First-principles data

Within PBE, La2Ni5Cu5 (Amm2) (-4.5% biaxial strain in the (001) plane) is found to have a longest distance from Ni to its first shell of neighbours of 3.164 Å and a strain normal to the (001) plane of 5.067 %.
Within PBEsol, CoNiB (Fmmm, orthorhombic) (biaxial ε∥ = -3.6%, (100) plane) is found to have a longest distance from Ni to its first shell of neighbours of 2.684 Å and a strain normal to the (100) plane of 3.554 %.
TiNiGe (Pnma, orthorhombic) (P = 3 GPa) was studied in PBEsol, where its longest distance from Ni to its first shell of neighbours equals 2.938 Å and its change in volume equals -1.586 %.
Ni₂GeSi (P2₁/m, monoclinic) (biaxial ε∥ = +2%, (001) plane) was studied in PBEsol, where its longest distance from Ni to its first shell of neighbours equals 2.820 Å and its strain normal to the (001) plane equals -2.183 %.
Within PBEsol, PtNiGeSi (Pmn21) (+2.25% biaxial strain in the (100) plane) is found to have a longest distance from Ni to its first shell of neighbours of 2.988 Å and a strain normal to the (100) plane of -2.833 %.
PtNiGe₂ (Pmc2₁, orthorhombic) (biaxial ε∥ = +1.2%, (001) plane) was studied in PBE, where its longest distance from Ni to its first shell of neighbours equals 2.538 Å and its strain normal to the (001) plane equals -1.208 %.
Within PBE, Fe₂PtPdNi₈ (P2/m, monoclinic) (biaxial ε∥ = +2%, (001) plane) is found to have a longest distance from Ni to its first shell of neighbours of 2.743 Å and a strain normal to the (001) plane of -1.496 %.
NiSbSe4 (P2/m) (+1.5% biaxial strain in the (001) plane) was studied in PBEsol, where its longest distance from Ni to its first shell of neighbours equals 2.466 Å and its strain normal to the (001) plane equals -1.300 %.
Pt3NiGe2Si2 (Pm) (-2.4% biaxial strain in the (001) plane) was studied in PBE, where its longest distance from Ni to its first shell of neighbours equals 2.981 Å and its strain normal to the (001) plane equals 2.708 %.
Within PBE+D3(BJ), NiSbTe₄ (P2/m, monoclinic) (+0.8% [100] uniaxial strain) is found to have a longest distance from Ni to its first shell of neighbours of 2.648 Å.
NiCu₄ (C2/m, monoclinic) (biaxial ε∥ = +3%, (001) plane) was studied in PBE, where its longest distance from Ni to its first shell of neighbours equals 2.656 Å and its strain normal to the (001) plane equals -3.732 %.
Within PBEsol, CoNiGeSi (Pmc2₁, orthorhombic) (-0.75% [010] uniaxial strain) is found to have a longest distance from Ni to its first shell of neighbours of 2.741 Å and a mean transverse strain of 0.282 %.
Within r2SCAN, Ni₄GeSi₃ (Amm2, orthorhombic) (biaxial ε∥ = -0.75%, (001) plane) is found to have a longest distance from Ni to its first shell of neighbours of 2.946 Å and a strain normal to the (001) plane of 0.467 %.
Fe₂Ru₃Ni₃ (Pmmm, orthorhombic) (+1.2% [010] uniaxial strain) was studied in PBEsol, where its longest distance from Ni to its first shell of neighbours equals 2.596 Å and its mean transverse strain equals -0.428 %.
Within PBE, Ni2GaBi (Pmn21) (+1.6% biaxial strain in the (001) plane) is found to have a longest distance from Ni to its first shell of neighbours of 3.106 Å and a strain normal to the (001) plane of -1.716 %.
Within PBE, Pt₃NiSi₄ (Pm, monoclinic) (biaxial ε∥ = -1.5%, (001) plane) is found to have a longest distance from Ni to its first shell of neighbours of 2.892 Å and a strain normal to the (001) plane of 1.580 %.
Within PBEsol, Ni8GeSi3 (Imm2) (at 4 GPa) is found to have a longest distance from Ni to its first shell of neighbours of 2.605 Å and a change in volume of -1.746 %.
Within PBEsol, FeNiB₂ (Amm2, orthorhombic) (-1% [010] uniaxial strain) is found to have a longest distance from Ni to its first shell of neighbours of 2.127 Å and a mean transverse strain of 0.304 %.
Ag₂Cu₃NiSn₂ (Amm2, orthorhombic) (biaxial ε∥ = +2%, (001) plane) was studied in PBEsol, where its longest distance from Ni to its first shell of neighbours equals 2.903 Å and its strain normal to the (001) plane equals -2.560 %.
RuPtNi₂Ge₄ (Pm, monoclinic) (biaxial ε∥ = -1.2%, (001) plane) was studied in PBEsol, where its longest distance from Ni to its first shell of neighbours equals 3.026 Å and its strain normal to the (001) plane equals 1.551 %.
Within PBE, Co3Ni2Si10 (C2/m) (-1.2% biaxial strain in the (001) plane) is found to have a longest distance from Ni to its first shell of neighbours of 2.365 Å and a strain normal to the (001) plane of 1.257 %.
MnCoNi₂ (Pmmm, orthorhombic) (-1.6% [100] uniaxial strain) was studied in PBEsol, where its longest distance from Ni to its first shell of neighbours equals 2.519 Å and its mean transverse strain equals 0.378 %.
Fe₃NiB₄ (Cm, monoclinic) (+1% [100] uniaxial strain) was studied in PBE, where its longest distance from Ni to its first shell of neighbours equals 2.245 Å and its mean transverse strain equals -0.298 %.
Ni3Zn3Ge2 (Pmm2) was studied in r2SCAN, where its longest distance from Ni to its first shell of neighbours equals 2.747 Å.